DFT results

r2SCAN+rVV10 gives I4/mmm CaO2(001) on P4/nmm Ba2OTe(001) a work of interfacial separation of 0.473 J m-2, a shortest interfacial contact distance of 2.98 Å and an interface dipole Δ of -0.214 eV. r2SCAN+rVV10 predicts that single-layer MoS₂ supported on PtTe₂ has an unrelaxed separation energy per unit area of 0.286 J m-2, a height of the monolayer above the substrate surface of 3.45 Å, a work function Φ of the contact of 4.39 eV and a VL shift on addition of the two-dimensional layer of 0.190 eV. HSE06 + spin-orbit coupling gives an In₀.₃₇₅Ga₀.₆₂₅As/In₀.₁₈₇₅Ga₀.₈₁₂₅As heterostructure, pseudomorphic on In₀.₁₈₇₅Ga₀.₈₁₂₅As(001) a CBO (second layer relative to the first layer) of 0.123 eV, a VBO (first layer relative to the second layer) of 0.0759 eV, a calculated energy gap of the first layer of 0.781 eV and a calculated energy gap of the second layer of 0.981 eV. r2SCAN+rVV10 predicts that UO₃ (100) with a NaBr (100) overlayer has a work of interfacial separation of 0.357 J m-2, a shortest interfacial contact distance of 2.35 Å and an interface dipole Δ of -0.333 eV.